First-principles data

beta-Ga2O3 (space group C2/m, no. 12), iron-calcium pair (FeGa–CaGa), charge +1, spin 3/2, on the Ga site with 6 O at a mean 2.00 Å and the Ga site with 6 O at a mean 2.00 Å, about C1 symmetry, nucleus: O with 1 Fe at 1.91 Å, 2 Ga at 1.91 to 2.08 Å and 1 Ca at 2.35 Å, 1.91 Å from the atom with the most spin
functional: r²SCAN on HSE06 geometries
remark: the ground state is unsure; in a test radical the isotropic part was over 25% off the all-electron value
isotropic ¹⁷O HFCC: -4.60 MHz
A_dip(¹⁷O) (A∥ = A_iso + 2A_dip): 3.66 MHz

Ru (space group P63/mmc), ordered alloy with Os on 1 of 16 Ru sites, neutral Ru15Os cell of symmetry P-6m2, in tension along [0001], other stresses relaxed
functional: DFT-r2SCAN
strain energy at 1% tensile strain: 2.4 meV atom⁻¹
strain energy at 2.5% tensile strain: 14.9 meV atom⁻¹
strain energy at 5% tensile strain: 57.1 meV atom⁻¹
strain energy at 7.5% tensile strain: 122.7 meV atom⁻¹
strain energy at 8.8% tensile strain: 162.9 meV atom⁻¹
strain energy at 10% tensile strain: 206.7 meV atom⁻¹

amorphous Ga-Zn-O with Ga:Zn = 1:2, O atom (neighbours Ga at 1.86 Å (which has 4 O), Ga at 1.91 Å (3 O), Zn at 1.99 Å (4 O); 2.02 Å from the defect) at an O vacancy (charge 0; the missing O was bonded to 1 Ga and 3 Zn; nearest metals Ga at 1.4 Å, Zn at 2.0 Å, Zn at 2.4 Å, Zn at 2.5 Å and Ga at 3.4 Å)
functional: DFT-r2SCAN
remark: such values missed their lab check; a learned potential made the glass; includes a lasting rearrangement of the glass
¹⁷O quadrupole coupling constant (C_Q): 3.11 MHz
electric-field-gradient (EFG) asymmetry η: 0.40

initially bare cubic TaN(100), then modified (N replaced by 3 F: 2.6 per nm²), recoil ejection of F from the surface, kick along the outward normal to the F atom, which has 1 F-Ta bond to the surface and is outermost, 0.77 nm² cell at 0 K
functional: r²SCAN molecular dynamics
remark: not checked against measurements; r2SCAN probably overstates the slab's magnetism
estimated asymptotic outward kinetic energy of F for an initial recoil energy of 8.939 eV: 2.68 eV

antiparallel bilayer of GaSe-type AlSe on PtSe2 sliding from AbC AccA to AbC BaaB stacking, sites lettered from the bottom, anions in capitals, strained to a common lattice
functional: r²SCAN+rVV10
remark: not checked against measurements
lattice parameter a: 3.714 angstrom
ε_biax(PtSe2 layer): 0.73 %
biaxial strain of the GaSe-type AlSe layer: -0.73 %
change in the electrostatic potential rise from the vacuum below to the vacuum above: -72.3 mV
switchable out-of-plane polarization P_2D (half the absolute change in dipole per area): 0.320 pC/m
interlayer binding energy (in AbC BaaB stacking): 16.29 meV/Å²

gaseous B(SiMe3)Cl2, name: dichloro(trimethylsilyl)borane
functional: binary-encounter-Bethe (BEB) theory on Hartree-Fock orbitals with an ωB97M-V threshold
remark: this method missed its lab check
total electron ionization (EI) cross-section maximum: 19.5 Å²

Al on N's site in a stack of amorphous ZrO2 between TiN(001) electrodes with 5.2 more O per nm², 1.8 Å from the electrode's outer plane at interface 1, at a site bonded to 5 Ti, 8.6×10¹³ per cm²
functional: LAK
remark: one site in one model; the defect moves or rebonds away from this site; includes another atom's leaving its site; includes a wider rearrangement of the stack; only its sign was checked against measurements
electron Schottky barrier shift (positive if the effective work function rises): -0.82 eV

O grain-boundary diffusion in the (10-11)[1-210] symmetric tilt GB of HCP Ti
functional: DFT-PBEsol
remark: the same calculation in r2SCAN missed its lab check
activation enthalpy of diffusion in the [1-210] direction, including any defect formation enthalpy: 1.89 eV
activation enthalpy of diffusion in the [10-1-2] direction, including any defect formation enthalpy: 2.08 eV
minimum activation energy over directions, referenced to bulk diffusion: -0.31 eV
Q_gb − Q_v + E_seg (minimum over directions, E_seg < 0 for segregation): -0.36 eV

amorphous In-Ga-O with In:Ga = 1:5, O atom (bonded to 1 In and 2 Ga; 3.97 Å from the defect) at interstitial H (charge -1; as H on metal; nearest metals Ga at 1.7 Å, In at 1.8 Å, Ga at 2.3 Å, In at 2.8 Å and Ga at 3.6 Å)
functional: HSE06 on r²SCAN geometries
remark: such values missed their lab check; a learned potential made the glass; usually not the lowest form at this charge
¹⁷O quadrupole coupling constant (C_Q): 6.01 MHz

self-standing graphene sheet, recoil ejection of C from the surface, kick 25° from the outward normal at a random open azimuth to the C atom, which has 3 C-C bonds to the surface and is outermost, 3.91 nm² cell at 0 K, one trajectory after a recoil of 22.07 eV
functional: r²SCAN molecular dynamics
surface-normal KE of C (t = 35.94 fs): 2.18 eV
surface-normal KE of C (t = 44.63 fs): 1.98 eV

monoclinic HfO2 (space group P21/c), F on O's site next to Sn on Hf's site, charge 0, spin 1/2, on the O site with 3 Hf at a mean 2.08 Å, about C1 symmetry, nucleus: O with 3 Hf at 2.12 to 2.22 Å and 1 Sn at 2.32 Å, 2.32 Å from the atom with the most spin
functional: DFT-HSE06
remark: this charge is never the stable one
isotropic ¹⁷O HFCC: -49.8 MHz
A_dip(¹⁷O) (A∥ = A_iso + 2A_dip): -8.99 MHz
C_Q(¹⁷O): -0.71 MHz
EFG asymmetry (V_xx − V_yy)/V_zz: 0.84
local spin population from Voronoi analysis: 0.068 electrons
integrated s spin density inside the atomic PAW sphere: 0.006 electrons

Si-I, substitutional bismuth atom (BiSi), charge 0, spin 1/2, about Td symmetry, nucleus: Si with 3 Si at 2.33 Å and 1 Bi at 2.63 Å, with the most spin, mean of 4 alike
functional: PBEsol on HSE06 geometries
remark: the cell is far too small for this state; the isotropic part lacks core polarization
²⁹Si isotropic hyperfine coupling constant: -2.67 MHz
b(²⁹Si) (A∥ = a + 2b): -4.23 MHz

a-In–Ga–Zn–O with cation ratio In:Ga:Zn = 3:2:1, In atom (bonded to 5 O; to 6 O without the defect; 3.71 Å from the defect) at an O vacancy holding one H (charge -1; as H on metal; the missing O was bonded to 2 In and 1 Ga; nearest metals In at 1.9 Å, In at 2.1 Å, Ga at 2.4 Å, Ga at 3.3 Å and Ga at 3.4 Å)
functional: DFT-r2SCAN
remark: not checked against measurements; a learned potential made the glass; it may ionize in a larger cell; metals trap two of the electrons, and in HSE06 such forms are almost never as stable as charge +1; without the cell's charged background, about 0.2 eV higher per unit of positive charge; with the core hole its sign may differ
initial-state In 1s core-level shift (CLS) from the mean In binding energy in the defect-free film: -0.17 eV
initial-state indium 1s core-electron binding energy minus that of the same atom without the defect: -0.22 eV

alpha-quartz SiO2, phosphorus-boron pair (PSi–BSi), net spin 1 μB at charge +1 and 0 μB at charge 0, in a metastable form at charge 0
functional: DFT-HSE06
remark: such values missed their lab check
PL FWHM (0 K, electron capture, initial charge +1): 0.71 eV

amorphous In-Zn-O with In:Zn = 2:1, O atom (bonded to 3 In; to 4 In without the defect; 1.76 Å from the defect) at an O vacancy (charge +2; the missing O was bonded to 4 In and 1 Zn; nearest metals Zn at 2.3 Å, In at 2.4 Å, In at 2.4 Å, In at 2.5 Å and In at 2.8 Å)
functional: DFT-r2SCAN
remark: not checked against measurements; a learned potential made the glass; includes a lasting rearrangement of the glass; without the cell's charged background, about 0.2 eV higher per unit of positive charge; with the core hole its sign may differ
initial-state O 1s core-level shift (CLS) from the mean O binding energy in the defect-free film: 0.06 eV
initial-state oxygen 1s core-electron binding energy minus that of the same atom without the defect: -0.08 eV

a-In–Ga–Zn–O with cation ratio In:Ga:Zn = 2:1:3, In atom (bonded to 6 O; 3.21 Å from the defect) at interstitial H (charge -1; as H on metal; nearest metals Zn at 1.7 Å, In at 1.8 Å, Zn at 2.7 Å, Zn at 2.8 Å and Zn at 3.0 Å)
functional: LAK on r²SCAN geometries
remark: such values missed their lab check, which had only other elements; a learned potential made the glass; usually not the lowest form at this charge; includes a lasting rearrangement of the glass
¹¹⁵In quadrupole coupling C_Q (eQV_zz/h): 89 MHz